DFT-HSE06 run on Ge monovacancy in the vicinity of the Si0.5Ge0.5(001)/SiO2 interface with Si0.5Ge0.5 epitaxially strained to Si, 9.0 Å into Si0.5Ge0.5 from interface no. 2, site having 2 Ge and 2 Si atoms as bonding partners (remark: one site in one model; a nearby site is lower; a lower state of another sort isn't counted; not converged with the cell's size; this method missed its lab check) finished: energy of the 0/-1 transition level relative to the valence-band edge of Si0.5Ge0.5 = 0.19 eV, energy from the 0/-1 defect transition level up to the Si0.5Ge0.5 CBM = 0.55 eV, trap energy ET − EV for the 0/-1 transition, with respect to the a-SiO2 valence band = 4.89 eV, separation between the amorphous SiO2 conduction-band edge and the 0/-1 trap level, EC − Et = 2.58 eV, energy of the -1/-2 transition level relative to the valence-band edge of Si0.5Ge0.5 = 0.41 eV, energy from the -1/-2 defect transition level up to the Si0.5Ge0.5 CBM = 0.33 eV